First-principles data

compound & symmetry & system & theory & remark & result & lab value \\
\hline
CaAl2TiO6 & P4/mmm & - & PBEsol & - & theoretical density 4.145 g/cc; mean NN distance 1.948 Å; a-axis lattice constant 3.621 Å; c 7.270 Å; average distance from the Ca site to its 12 nearest neighbors 2.675 Å & - \\
ScGe$_{2}$SbTe$_{5}$ & P3m1, no. 156 & +1% uniaxial deformation along [1-100], cell otherwise fixed & LDA & - & computed lowest direct band-gap energy E$_{dir}$ 0.410 eV & - \\
PbCl$_{2}$ & - & isolated sheet, using the PbBr$_{2}$ cell parameters & HSE06@PBE & - & computed lowest direct band-gap energy E$_{dir}$ 4.738 eV & - \\
ordered Ga$_{0.75}$Al$_{0.25}$As & Pm, no. 6 & +1% (001) biaxial strain & HSE06@PBE & - & computed E$_{gap}$ 1.4 eV & Ga0.75Al0.25As (alloy, F-43m): band gap 1.81 eV (film, 300 K, direct, reflectivity) \\
MnFe$_{2}$CoNi$_{8}$ & P4mm, no. 99 & - & PET-OMat-S (machine-learned potential) & - & formation enthalpy -0.1 eV atom⁻¹ & - \\
ordered Rb$_{1.5}$K$_{1.5}$AuO & P-4m2, no. 115 & - & PBE0@PBE & doubtful: the step to a band edge, which was taken from another method's bands, may not hold here & computed E$_{gap}$ 2.3 eV & - \\
ordered W$_{0.125}$Mo$_{0.875}$N & P2/m, no. 10 & ε_[100] = +3%, uniaxial & PBE & - & a-axis lattice constant 5.106 Å; lattice constant b 2.835 Å; c 11.37 Å; theoretical density 9.761 g/cc; mean NN distance 2.170 Å; d$_{min}$(N–first shell) 2.151 Å & - \\
Co2NCl & P3m1 & - & PET-OMat-S (machine-learned potential) & - & lowest ω$_{opt}$(Γ) (< 0 if imaginary) 85.76 cm^-1 & - \\
PtNi3 & C2/m & +2% uniaxial strain along [010] & PBE & - & magnetization M 0.6 Bohr magnetons per atom & unstrained Ni0.75Pt0.25 (alloy): saturation moment per atom 0.44 μB \\
WTiO4 & Cmmm & - & PBE & - & compression modulus 234 GPa & - \\
ordered WS$_{0.75}$Se$_{1.25}$ & P3m1, no. 156 & +3% (0001) biaxial strain & PBE+D3(BJ) & - & a-axis lattice constant 3.326 Å; c 24.77 Å; theoretical density 8.580 g/cc; mean NN distance 2.492 Å; d$_{min}$(W–first shell) 2.438 Å; largest W–ligand distance in the first coordination shell 2.552 Å & - \\
NiCu$_{2}$Al & F-43m, no. 216 & - & PBE & - & electronic density of states near the Fermi level (within about 0.2 eV) 0.413 states/eV per atom; average Fermi velocity 7.959 10⁵ m/s; direction-averaged Drude plasma frequency 7.682 eV; direction-averaged ρλ 6.868 10⁻¹⁶ Ω m²; G$_{Hill}$ 36.64 GPa; E$_{VRH}$ 101.5 GPa & - \\
In$_{2}$Te$_{2}$S & R-3m, no. 166 & - & LDA & - & lowest ω$_{opt}$(Γ) (< 0 if imaginary) -90.50 cm^-1 & - \\
Al$_{5}$C$_{3}$As & P6$_{3}$mc, no. 186 & - & PBEsol & - & theoretical density 3.359 g/cc; mean NN distance 2.050 Å; a-axis lattice constant 3.440 Å; c 23.73 Å; average distance from the As site to its 4 nearest neighbors 2.365 Å & - \\
spinel MgIn$_{2}$O$_{4}$ & - & - & PBE & without LO-TO splitting & maximum zone-center phonon frequency (no LO-TO splitting) 562 cm^-1 & - \\
BaCuTeF & P4/nmm, no. 129 & - & PBE0 & - & computed lowest direct band-gap energy E$_{dir}$ 2.578 eV & band gap 2.3 eV (298 K, bulk sample) \\
Mg2SSe & P4/mmm & - & r2SCAN & - & average volume per atom 19 Å3/atom & - \\
In7AlP6Sb2 & Pm & - & PET-OMat-S (machine-learned potential) & without LO-TO splitting & maximum zone-center phonon frequency (no LO-TO splitting) 382 cm^-1 & - \\
ScBi$_{2}$AlO$_{6}$ & R-3, no. 148 & - & MACE-MPA-0 (machine-learned potential) & without LO-TO splitting & maximum zone-center phonon frequency (no LO-TO splitting) 642 cm^-1 & - \\
PtPb2 & P31m & - & r2SCAN & - & average volume per atom 26 Å3/atom & - \\
TbEuNi$_{2}$B$_{8}$ & I4/mmm, no. 139 & - & PBE+U & - & a-axis lattice constant 7.618 Å; c 8.586 Å & - \\
WNbCN & P4/mmm & on the lattice of TiNbCN & PBE & doubtful & average Fermi velocity 6.216 10⁵ m/s & - \\
Sn$_{2}$Si$_{3}$CGe$_{4}$ & R3m, no. 160 & -1.5% (0001) biaxial strain & PBE & - & strain perpendicular to the (0001) plane 0.697 % & - \\
GeSn2C2 & R3m & - & MS2 & doubtful: it includes the strain energy of another functional's geometry & formation enthalpy 0.6 eV atom⁻¹ & - \\
ordered Ge$_{0.75}$Si$_{0.25}$O$_{2}$ & P2, no. 3 & - & PBEsol & - & d$_{min}$(Si–first shell) 1.781 Å; largest Si–ligand distance in the first coordination shell 1.845 Å & - \\
ordered Al$_{0.5}$Ga$_{1.5}$O$_{3}$ & R3, no. 146 & -1% (0001) biaxial strain & PBE & - & strain perpendicular to the (0001) plane 0.655 % & - \\
RuPt$_{2}$NiSi$_{4}$ & Pm, no. 6 & - & MACE-MPA-0 (machine-learned potential) & - & compression modulus 189 GPa & - \\
BaPbSn$_{2}$O$_{6}$ & P4/mmm, no. 123 & - & HSE06@PBE & - & computed E$_{gap}$ 2.9 eV & - \\
Hg$_{7}$S$_{2}$Se$_{5}$ & R3m, no. 160 & - & MACE-MPA-0 (machine-learned potential) & without LO-TO splitting & maximum zone-center phonon frequency (no LO-TO splitting) 243 cm^-1 & - \\
InGaAl2Sb4 & P3m1 & - & HSE06 & - & computed lowest direct band-gap energy E$_{dir}$ 0.510 eV & - \\
Zr$_{4}$Nb$_{2}$C$_{3}$N$_{3}$ & P3m1, no. 156 & - & TPSS & doubtful: it includes the strain energy of another functional's geometry & E$_{rel}$ (reference: P-3m1 ordering, 33% unlike pairs) 0.748 meV per atom & - \\
Cs$_{2}$LiInCl$_{6}$ & P4/mmm, no. 123 & -0.8% (001) biaxial strain & HSE06@PBE & - & computed E$_{gap}$ 2.2 eV & - \\